Simulation summary

At the MACE-MPA-0 (machine-learned potential) level, the S_{N} defect in Ba4N2FBr [R-3m] (1 in 8) shows a substitutional energy of -2.17 eV. According to DFT-PBEsol, MgSc2Zn [Fm-3m] has a C44 of 62.90 GPa, a ν_VRH of 0.254, a longitudinal wave velocity of the polycrystalline aggregate of 5.553 km/s, a v_t (polycrystal) of 3.188 km/s and a Debye temperature derived from elastic moduli of 388.5 K. At the DFT-r2SCAN level, intermetallic MgAg6Bi [P-6m2] shows an a-axis lattice constant of 6.081 Å and a lattice parameter c of 4.794 Å. According to PET-OMat-S (machine-learned potential), W2Ru6SiGe3 [I4mm] has a Hill-averaged shear modulus G_H of 97.54 GPa, an isotropic Young's modulus in the Voigt–Reuss–Hill (VRH) scheme of 258.2 GPa, an ω_max(Γ) of the simulation cell of 308.8 cm⁻¹, a formation energy referenced to the P4/mmm phases of WRu3Si2 and WRu3Ge2 of 9.051 meV atom⁻¹, a ν_VRH of 0.324 and a longitudinal wave velocity of the polycrystalline aggregate of 5.575 km/s. At the rMS-RPBEl level, the (101) facet of intermetallic Ag2Cu [P4/nmm] (8.2 Å film) shows a work function φ of 4.13 eV. According to DFT-PBEsol, intermetallic RhCo3 [P4/mmm] has an a-axis lattice constant of 2.556 Å, a lattice parameter c of 6.930 Å, a calculated density of 10.26 g/cm^3, a ⟨d_NN⟩ of 2.461 Å and a minimum interatomic distance of 2.430 Å. At the DFT-r2SCAN level, the (100) facet of intermetallic MgNiSn2 [Cmmm] (9.2 Å film) shows a surface energy σ of 0.86 J m⁻². At the PET-OMat-S (machine-learned potential) level, a neutral S vacancy (site 5 of 6) in a sheet of Sb3AsS6 (40-atom cell, from the pure elements) shows a ΔE_f of 1.11 eV.